{"compound": "CuAu-ordered Ga0.5Al0.5As", "space_group": "P-4m2", "system": "Ga-site Ti, ordered phase of the alloy", "method": "HSE06", "d_min(Ti–As), q = +1 [Å]": 2.47, "displacement of Ti from the lattice site in charge state +1 [Å]": 0.03, "d_min(Ti–As), q = -1 [Å]": 2.55, "displacement of Ti from the lattice site in charge state -1 [Å]": 0.01}
{"compound": "cubic AlAs", "system": "Al-site Ti", "method": "HSE06", "d_min(Ti–As), q = +1 [Å]": 2.47, "displacement of Ti from the lattice site in charge state +1 [Å]": 0.08, "d_min(Ti–As), q = -1 [Å]": 2.53, "displacement of Ti from the lattice site in charge state -1 [Å]": 0.01}